Relaxed structures from a DFT study of interstitial N at the threading edge (a-type) dislocation in GaN (P63mc)

They can include metastable forms and reference structures, such as a clean host or a free molecule. Learned potentials proposed many of the starting structures, and made any amorphous part.

The defect in the dipole's cell (Ga340N341, charge +1), relaxed in r2SCAN:
681
Lattice="27.1075 0 -0.0001 1.6682 27.6389 -0.0003 0 0 10.3674" pbc="T T T"
Ga 19.423 0.17 0.008
Ga 22.775 0.152 0.006
Ga 26.177 0.308 0.005
Ga 16.023 0.364 0.01
Ga 2.492 0.521 0.004
Ga 12.631 0.562 0.008
Ga 5.892 0.693 0.004
Ga 9.252 0.712 0.005
Ga 21.121 2.883 0.004
Ga 24.432 2.92 0.002
Ga 17.808 2.953 0.004
Ga 0.692 3.062 0.002
Ga 14.444 3.123 0.003
Ga 4.113 3.27 0.002
Ga 11.035 3.331 0.002
Ga 7.578 3.466 0.003
Ga 19.52 5.641 0
Ga 22.764 5.621 0
Ga 21.171 8.386 0.002
Ga 24.3 8.4 0.001
Ga 18.053 8.455 0.002
Ga 27.411 8.502 0
Ga 14.971 8.595 0
Ga 3.344 8.701 -0.001
Ga 19.666 11.21 0.004
Ga 22.727 11.165 0.002
Ga 25.786 11.235 -0.001
Ga 16.636 11.35 0.003
Ga 21.218 13.962 0.005
Ga 18.209 14.106 0.006
Ga 15.224 14.308 0.002
Ga 12.243 14.519 0
Ga 22.764 16.699 0
Ga 19.774 16.841 0.013
Ga 16.804 17.07 0.009
Ga 13.8 17.256 0.006
Ga 10.751 17.374 0.002
Ga 21.389 19.549 0.025
Ga 18.469 19.817 0.019
Ga 15.432 19.993 0.012
Ga 12.344 20.115 0.006
Ga 9.224 20.167 0.002
Ga 20.586 22.447 0.026
Ga 17.295 22.666 0.016
Ga 14.063 22.817 0.008
Ga 7.617 22.906 0
Ga 10.841 22.901 0.004
Ga 22.731 24.986 0.014
Ga 19.254 25.24 0.019
Ga 26.236 25.161 0.001
Ga 2.561 25.423 0
Ga 15.871 25.442 0.012
Ga 5.921 25.58 0.001
Ga 9.235 25.639 0.004
Ga 12.538 25.59 0.006
N 24.301 8.408 1.95
N 27.411 8.515 1.947
N 14.965 8.613 1.949
N 3.345 8.722 1.94
N 11.954 8.828 1.934
N 6.184 9.122 1.895
N 9.137 9.205 1.884
N 19.673 11.231 1.946
N 22.727 11.184 1.943
N 25.775 11.257 1.94
N 16.644 11.373 1.946
N 1.671 11.454 1.937
N 13.652 11.572 1.94
N 4.61 11.753 1.923
N 10.715 11.84 1.921
N 7.651 11.917 1.917
N 21.226 13.993 1.939
N 24.24 13.999 1.932
N 18.223 14.133 1.945
N 27.219 14.196 1.933
N 15.239 14.335 1.945
N 3.087 14.44 1.931
N 12.257 14.542 1.937
N 6.12 14.615 1.93
N 9.204 14.647 1.932
N 22.765 16.751 1.923
N 19.785 16.871 1.944
N 25.671 16.942 1.922
N 1.555 17.148 1.929
N 4.584 17.331 1.936
N 13.81 17.277 1.946
N 7.666 17.409 1.939
N 10.755 17.389 1.942
N 21.38 19.581 1.944
N 27.08 19.836 1.917
N 24.178 19.881 1.904
N 2.992 20.036 1.935
N 6.094 20.144 1.942
N 9.222 20.172 1.947
N 28.216 22.645 1.94
N 19.43 0.136 1.98
N 22.77 0.114 1.977
N 16.026 0.33 1.974
N 26.158 0.253 1.97
N 2.481 0.479 1.967
N 12.632 0.53 1.972
N 5.887 0.667 1.972
N 9.249 0.69 1.974
N 17.812 2.927 1.97
N 21.122 2.86 1.968
N 24.428 2.89 1.967
N 0.684 3.023 1.967
N 14.445 3.094 1.968
N 4.108 3.232 1.97
N 11.034 3.296 1.972
N 7.575 3.453 1.984
N 19.52 5.633 1.962
N 22.765 5.611 1.961
N 16.258 5.731 1.963
N 26.029 5.669 1.961
N 2.241 5.816 1.964
N 12.939 5.904 1.965
N 5.659 6.085 1.975
N 9.519 6.183 1.973
N 21.172 8.394 1.952
N 18.053 8.467 1.952
N 16.815 17.097 1.95
N 18.463 19.84 1.957
N 15.43 20.008 1.954
N 12.343 20.123 1.951
N 24.783 22.117 1.966
N 20.55 22.455 1.981
N 17.287 22.66 1.969
N 4.372 22.813 1.95
N 14.059 22.81 1.962
N 7.612 22.896 1.955
N 10.838 22.893 1.958
N 22.737 24.94 1.995
N 26.187 25.074 1.974
N 19.252 25.209 1.984
N 2.544 25.378 1.962
N 15.869 25.416 1.972
N 5.913 25.553 1.962
N 9.231 25.62 1.965
N 12.536 25.57 1.968
N 23.898 21.142 2.359
Ga 19.454 2.005 2.598
Ga 22.777 1.986 2.597
Ga 26.134 2.111 2.594
Ga 16.088 2.172 2.6
Ga 2.438 2.318 2.598
Ga 12.696 2.372 2.6
Ga 5.874 2.522 2.602
Ga 9.28 2.549 2.602
Ga 21.136 4.712 2.595
Ga 24.408 4.741 2.594
Ga 17.865 4.778 2.595
Ga 0.614 4.865 2.594
Ga 14.553 4.932 2.595
Ga 4.004 5.066 2.6
Ga 11.161 5.135 2.598
Ga 7.554 5.312 2.639
Ga 19.588 7.478 2.596
Ga 22.741 7.455 2.595
Ga 25.893 7.511 2.594
Ga 1.908 7.643 2.595
Ga 16.454 7.573 2.596
Ga 13.362 7.725 2.595
Ga 4.946 7.853 2.597
Ga 10.367 7.934 2.592
Ga 21.186 10.23 2.596
Ga 24.272 10.242 2.594
Ga 18.114 10.307 2.596
Ga 27.339 10.352 2.592
Ga 15.079 10.456 2.594
Ga 3.244 10.561 2.588
Ga 12.087 10.663 2.588
Ga 6.171 10.919 2.588
Ga 9.168 10.983 2.585
Ga 22.733 13.005 2.593
Ga 19.683 13.059 2.596
Ga 25.784 13.081 2.589
Ga 16.669 13.212 2.595
Ga 1.677 13.29 2.585
Ga 13.681 13.413 2.591
Ga 4.65 13.563 2.588
Ga 10.706 13.645 2.59
Ga 7.671 13.712 2.588
Ga 21.229 15.803 2.594
Ga 24.266 15.798 2.592
Ga 18.231 15.962 2.599
Ga 27.245 16.021 2.576
Ga 15.254 16.175 2.595
Ga 3.123 16.259 2.586
Ga 6.147 16.429 2.589
Ga 12.253 16.365 2.594
Ga 9.207 16.461 2.591
Ga 22.782 18.524 2.582
Ga 19.835 18.684 2.609
Ga 25.701 18.737 2.575
Ga 16.885 18.936 2.603
Ga 1.55 18.965 2.586
Ga 13.852 19.109 2.597
Ga 4.577 19.155 2.587
Ga 7.667 19.234 2.59
Ga 10.771 19.215 2.593
Ga 18.811 21.649 2.611
Ga 26.731 21.6 2.569
Ga 15.62 21.833 2.599
Ga 2.807 21.852 2.579
Ga 6.02 21.971 2.587
Ga 9.226 22.002 2.591
Ga 12.424 21.954 2.594
Ga 24.489 24.161 2.595
Ga 20.882 24.258 2.625
Ga 17.491 24.482 2.606
Ga 28.013 24.459 2.591
Ga 4.278 24.642 2.589
Ga 14.161 24.643 2.598
Ga 7.59 24.731 2.592
Ga 10.872 24.73 2.595
Ga 22.761 26.86 2.604
Ga 19.342 27.049 2.605
Ga 26.157 26.972 2.587
Ga 2.488 27.213 2.594
Ga 15.947 27.251 2.601
Ga 5.891 27.395 2.595
Ga 12.576 27.414 2.598
Ga 9.241 27.466 2.596
Ga 7.685 8.423 2.716
Ga 21.868 21.274 2.737
N 19.592 7.475 4.544
N 22.74 7.455 4.543
N 25.888 7.51 4.54
N 1.895 7.637 4.534
N 16.465 7.565 4.541
N 13.387 7.71 4.533
N 4.92 7.831 4.526
N 10.41 7.904 4.519
N 7.696 8.134 4.513
N 21.185 10.218 4.538
N 24.277 10.232 4.535
N 18.109 10.289 4.538
N 27.348 10.336 4.532
N 15.076 10.435 4.536
N 3.258 10.542 4.528
N 12.083 10.643 4.527
N 6.191 10.875 4.507
N 9.159 10.945 4.501
N 19.67 13.034 4.533
N 22.735 12.988 4.531
N 25.801 13.062 4.526
N 16.656 13.189 4.536
N 1.7 13.267 4.525
N 13.668 13.39 4.533
N 4.669 13.541 4.52
N 10.694 13.623 4.521
N 7.675 13.692 4.516
N 21.212 15.763 4.523
N 24.278 15.771 4.519
N 18.218 15.937 4.537
N 27.268 15.993 4.513
N 3.133 16.247 4.524
N 15.243 16.153 4.539
N 12.242 16.347 4.533
N 6.153 16.415 4.525
N 9.204 16.448 4.528
N 22.772 18.449 4.484
N 19.83 18.652 4.535
N 25.659 18.71 4.492
N 16.885 18.916 4.548
N 1.513 18.969 4.524
N 4.565 19.148 4.531
N 13.849 19.095 4.544
N 7.662 19.227 4.535
N 10.767 19.207 4.539
N 26.637 21.653 4.515
N 2.783 21.858 4.535
N 6.01 21.975 4.543
N 9.222 22.005 4.547
N 24.535 24.205 4.549
N 19.454 2.024 4.564
N 22.779 2.009 4.562
N 16.09 2.198 4.562
N 26.142 2.153 4.556
N 2.441 2.354 4.56
N 12.698 2.399 4.564
N 5.876 2.546 4.57
N 9.279 2.57 4.572
N 21.137 4.724 4.554
N 17.869 4.79 4.554
N 24.408 4.758 4.553
N 0.612 4.892 4.552
N 14.561 4.949 4.554
N 4.002 5.095 4.561
N 11.168 5.158 4.562
N 7.563 5.324 4.594
N 21.94 21.276 4.619
N 18.827 21.649 4.571
N 15.626 21.833 4.558
N 12.425 21.955 4.551
N 20.913 24.285 4.592
N 17.504 24.502 4.571
N 28.009 24.494 4.554
N 4.273 24.662 4.552
N 7.588 24.746 4.553
N 10.872 24.743 4.556
N 14.166 24.659 4.562
N 22.766 26.875 4.578
N 26.174 27.039 4.552
N 19.347 27.077 4.571
N 2.491 27.253 4.557
N 15.95 27.278 4.565
N 5.892 27.421 4.56
N 12.576 27.436 4.564
N 9.241 27.487 4.562
Ga 19.419 0.176 5.194
Ga 22.773 0.162 5.193
Ga 26.185 0.325 5.188
Ga 16.021 0.365 5.195
Ga 2.493 0.523 5.188
Ga 12.63 0.562 5.191
Ga 5.892 0.692 5.188
Ga 9.251 0.712 5.189
Ga 21.119 2.886 5.187
Ga 24.433 2.923 5.186
Ga 17.806 2.954 5.187
Ga 0.694 3.067 5.184
Ga 14.444 3.124 5.187
Ga 4.114 3.271 5.185
Ga 11.035 3.331 5.185
Ga 7.578 3.466 5.187
Ga 19.52 5.642 5.184
Ga 22.764 5.622 5.184
Ga 16.261 5.741 5.181
Ga 26.028 5.684 5.181
Ga 2.241 5.834 5.177
Ga 12.945 5.915 5.174
Ga 5.666 6.109 5.173
Ga 9.514 6.22 5.169
Ga 21.171 8.386 5.185
Ga 24.3 8.4 5.184
Ga 18.052 8.455 5.185
Ga 27.411 8.502 5.183
Ga 14.971 8.595 5.184
Ga 3.345 8.702 5.182
Ga 11.966 8.805 5.179
Ga 6.225 9.067 5.165
Ga 9.118 9.152 5.157
Ga 19.664 11.207 5.187
Ga 22.727 11.162 5.186
Ga 25.787 11.233 5.184
Ga 16.635 11.35 5.186
Ga 1.689 11.427 5.179
Ga 13.645 11.548 5.181
Ga 4.637 11.723 5.176
Ga 10.701 11.812 5.176
Ga 7.658 11.892 5.173
Ga 21.211 13.951 5.189
Ga 24.251 13.957 5.186
Ga 18.206 14.104 5.188
Ga 27.247 14.154 5.178
Ga 15.223 14.308 5.185
Ga 3.112 14.416 5.179
Ga 12.243 14.519 5.183
Ga 6.136 14.596 5.178
Ga 9.202 14.63 5.18
Ga 22.736 16.664 5.188
Ga 19.767 16.839 5.194
Ga 25.712 16.85 5.18
Ga 1.573 17.129 5.181
Ga 16.801 17.07 5.191
Ga 4.599 17.315 5.181
Ga 13.798 17.256 5.189
Ga 7.671 17.397 5.182
Ga 10.75 17.374 5.185
Ga 21.372 19.562 5.187
Ga 18.464 19.818 5.2
Ga 27.043 19.836 5.188
Ga 2.985 20.026 5.183
Ga 15.429 19.993 5.194
Ga 6.092 20.138 5.183
Ga 12.341 20.115 5.19
Ga 9.221 20.167 5.186
Ga 20.573 22.441 5.21
Ga 17.29 22.665 5.193
Ga 28.239 22.674 5.187
Ga 4.375 22.826 5.182
Ga 14.06 22.817 5.191
Ga 7.613 22.905 5.184
Ga 10.838 22.901 5.187
Ga 22.714 25.004 5.217
Ga 19.251 25.241 5.206
Ga 26.263 25.23 5.204
Ga 2.565 25.425 5.189
Ga 15.869 25.442 5.196
Ga 5.921 25.579 5.186
Ga 9.234 25.639 5.187
Ga 12.537 25.59 5.19
Ga 25.101 22.549 5.327
Ga 24.125 19.381 5.358
N 0.693 3.036 7.149
N 19.519 5.634 7.145
N 22.764 5.612 7.144
N 16.257 5.731 7.146
N 26.031 5.672 7.145
N 2.245 5.82 7.147
N 12.938 5.904 7.148
N 21.171 8.392 7.135
N 24.301 8.406 7.133
N 18.05 8.464 7.135
N 27.413 8.513 7.13
N 14.964 8.612 7.132
N 3.348 8.721 7.123
N 11.954 8.827 7.118
N 6.185 9.123 7.078
N 9.137 9.205 7.067
N 19.669 11.222 7.129
N 22.726 11.177 7.127
N 25.778 11.25 7.123
N 1.676 11.447 7.12
N 16.642 11.37 7.13
N 13.651 11.572 7.124
N 4.611 11.753 7.107
N 10.715 11.84 7.105
N 7.651 11.917 7.101
N 21.215 13.968 7.122
N 24.242 13.979 7.116
N 18.218 14.124 7.128
N 27.231 14.176 7.116
N 15.236 14.333 7.128
N 3.089 14.44 7.115
N 12.256 14.542 7.12
N 6.122 14.615 7.114
N 9.204 14.647 7.115
N 22.735 16.683 7.107
N 19.772 16.849 7.127
N 25.706 16.882 7.105
N 16.809 17.094 7.134
N 1.558 17.151 7.116
N 4.588 17.331 7.119
N 13.807 17.277 7.13
N 7.667 17.409 7.122
N 10.754 17.389 7.125
N 21.347 19.508 7.107
N 18.449 19.836 7.142
N 27.065 19.854 7.104
N 2.993 20.038 7.12
N 15.422 20.009 7.137
N 6.094 20.144 7.126
N 12.34 20.124 7.134
N 9.221 20.172 7.13
N 28.247 22.654 7.126
N 4.381 22.815 7.133
N 14.055 22.811 7.146
N 7.614 22.896 7.138
N 10.837 22.894 7.141
N 2.558 25.392 7.146
N 5.917 25.556 7.146
N 9.232 25.621 7.149
N 19.43 0.143 7.165
N 22.775 0.134 7.162
N 16.027 0.329 7.159
N 26.18 0.292 7.153
N 2.487 0.486 7.151
N 12.632 0.53 7.156
N 5.889 0.669 7.156
N 9.249 0.691 7.158
N 17.811 2.929 7.153
N 21.119 2.866 7.152
N 24.43 2.898 7.151
N 14.445 3.093 7.152
N 4.111 3.235 7.153
N 11.034 3.296 7.155
N 7.576 3.454 7.167
N 5.661 6.086 7.159
N 9.519 6.183 7.157
N 24.135 19.586 7.169
N 20.523 22.456 7.167
N 25.036 22.464 7.153
N 17.274 22.664 7.15
N 22.752 24.962 7.189
N 19.258 25.206 7.171
N 26.25 25.198 7.162
N 15.87 25.417 7.156
N 12.536 25.571 7.152
Ga 26.674 21.652 7.742
Ga 19.453 2.008 7.782
Ga 22.775 1.997 7.781
Ga 26.144 2.133 7.781
Ga 16.088 2.172 7.783
Ga 2.442 2.324 7.782
Ga 12.696 2.372 7.784
Ga 5.876 2.523 7.785
Ga 9.28 2.55 7.786
Ga 21.134 4.715 7.779
Ga 24.408 4.746 7.778
Ga 17.864 4.778 7.779
Ga 0.618 4.872 7.778
Ga 14.552 4.931 7.778
Ga 4.006 5.068 7.784
Ga 11.161 5.135 7.782
Ga 7.555 5.313 7.823
Ga 19.587 7.478 7.78
Ga 22.74 7.455 7.779
Ga 25.894 7.512 7.778
Ga 1.91 7.644 7.779
Ga 16.453 7.572 7.78
Ga 13.361 7.725 7.779
Ga 4.948 7.853 7.78
Ga 10.367 7.933 7.776
Ga 21.184 10.226 7.78
Ga 24.273 10.24 7.778
Ga 18.11 10.302 7.781
Ga 27.342 10.349 7.776
Ga 15.077 10.454 7.778
Ga 3.248 10.559 7.772
Ga 12.086 10.663 7.772
Ga 6.172 10.92 7.772
Ga 9.168 10.983 7.769
Ga 19.674 13.046 7.781
Ga 22.731 12.997 7.777
Ga 25.789 13.074 7.773
Ga 16.664 13.208 7.779
Ga 1.685 13.281 7.77
Ga 13.679 13.412 7.775
Ga 4.652 13.564 7.772
Ga 10.705 13.645 7.774
Ga 7.672 13.712 7.772
Ga 21.213 15.772 7.784
Ga 24.271 15.785 7.768
Ga 18.219 15.951 7.783
Ga 27.26 16.001 7.769
Ga 15.249 16.174 7.779
Ga 3.125 16.262 7.77
Ga 6.148 16.429 7.773
Ga 12.251 16.365 7.777
Ga 9.207 16.461 7.775
Ga 22.774 18.459 7.791
Ga 19.803 18.653 7.795
Ga 25.679 18.712 7.762
Ga 16.872 18.934 7.787
Ga 1.53 18.98 7.763
Ga 13.847 19.109 7.781
Ga 4.574 19.156 7.771
Ga 7.666 19.233 7.774
Ga 10.769 19.215 7.777
Ga 18.778 21.647 7.798
Ga 15.612 21.834 7.783
Ga 2.807 21.859 7.763
Ga 6.023 21.972 7.77
Ga 9.226 22.002 7.775
Ga 12.422 21.954 7.778
Ga 24.572 24.192 7.787
Ga 20.904 24.259 7.807
Ga 17.493 24.485 7.789
Ga 28.02 24.473 7.766
Ga 4.282 24.644 7.772
Ga 14.161 24.644 7.782
Ga 7.592 24.731 7.775
Ga 10.872 24.73 7.778
Ga 22.768 26.865 7.786
Ga 19.345 27.049 7.788
Ga 26.183 27.026 7.786
Ga 2.495 27.225 7.778
Ga 15.948 27.251 7.785
Ga 5.893 27.397 7.778
Ga 12.576 27.415 7.782
Ga 9.242 27.467 7.78
Ga 7.686 8.423 7.9
Ga 21.723 21.177 7.883
N 19.455 2.021 9.749
N 22.78 2.003 9.748
N 26.14 2.145 9.744
N 16.091 2.197 9.745
N 2.441 2.354 9.744
N 12.698 2.399 9.748
N 21.137 4.722 9.738
N 17.87 4.789 9.738
N 24.408 4.756 9.737
N 0.611 4.889 9.737
N 14.562 4.949 9.738
N 4.001 5.095 9.745
N 11.169 5.158 9.745
N 19.592 7.474 9.728
N 22.74 7.454 9.727
N 25.888 7.51 9.724
N 1.895 7.636 9.718
N 16.466 7.565 9.725
N 13.388 7.71 9.717
N 4.92 7.831 9.709
N 10.41 7.904 9.702
N 7.696 8.133 9.697
N 21.185 10.219 9.722
N 24.277 10.232 9.72
N 18.111 10.291 9.723
N 27.348 10.335 9.716
N 15.077 10.435 9.72
N 3.258 10.541 9.712
N 12.084 10.643 9.711
N 6.191 10.874 9.691
N 9.159 10.945 9.684
N 19.675 13.04 9.72
N 22.736 12.99 9.716
N 25.801 13.062 9.711
N 16.658 13.189 9.721
N 1.699 13.266 9.711
N 13.669 13.391 9.717
N 4.67 13.54 9.704
N 10.695 13.623 9.705
N 7.676 13.691 9.7
N 21.229 15.779 9.717
N 24.284 15.774 9.7
N 18.223 15.939 9.722
N 27.264 15.995 9.709
N 3.138 16.243 9.708
N 15.245 16.153 9.723
N 12.244 16.347 9.717
N 6.155 16.414 9.71
N 9.206 16.447 9.712
N 22.812 18.483 9.719
N 19.841 18.657 9.725
N 25.687 18.703 9.694
N 16.89 18.917 9.731
N 1.539 18.961 9.704
N 4.576 19.146 9.715
N 13.852 19.095 9.728
N 7.666 19.226 9.719
N 10.769 19.206 9.723
N 21.952 21.269 9.733
N 26.724 21.647 9.706
N 15.631 21.833 9.743
N 2.804 21.86 9.725
N 6.018 21.976 9.727
N 9.226 22.006 9.731
N 12.428 21.955 9.735
N 28.015 24.495 9.736
N 4.276 24.664 9.736
N 7.59 24.747 9.737
N 10.873 24.743 9.74
N 14.167 24.658 9.745
N 2.491 27.253 9.742
N 15.951 27.277 9.749
N 5.892 27.422 9.744
N 12.577 27.436 9.748
N 9.242 27.487 9.746
N 5.876 2.546 9.754
N 9.279 2.57 9.755
N 7.564 5.324 9.778
N 18.839 21.649 9.758
N 24.55 24.143 9.779
N 20.921 24.282 9.773
N 17.507 24.5 9.754
N 22.772 26.865 9.763
N 26.17 27.011 9.758
N 19.349 27.075 9.754
Ga 24.152 19.736 10.193
Ga 24.927 22.27 10.218
Ga 6.225 9.066 10.348
Ga 9.118 9.152 10.34
Ga 25.699 16.885 10.348
Ga 27.071 19.832 10.342
Ga 28.248 22.674 10.347
Ga 16.261 5.74 10.365
Ga 26.028 5.683 10.365
Ga 2.24 5.832 10.361
Ga 12.946 5.915 10.358
Ga 5.665 6.109 10.357
Ga 9.514 6.22 10.352
Ga 11.967 8.805 10.363
Ga 1.688 11.427 10.363
Ga 13.645 11.548 10.365
Ga 4.637 11.722 10.359
Ga 10.701 11.812 10.359
Ga 7.659 11.892 10.357
Ga 24.252 13.965 10.365
Ga 27.245 14.159 10.36
Ga 3.113 14.414 10.361
Ga 6.136 14.595 10.362
Ga 9.203 14.629 10.363
Ga 1.576 17.127 10.357
Ga 4.601 17.314 10.363
Ga 7.672 17.397 10.366
Ga 2.997 20.027 10.36
Ga 6.098 20.139 10.366
Ga 4.383 22.828 10.363
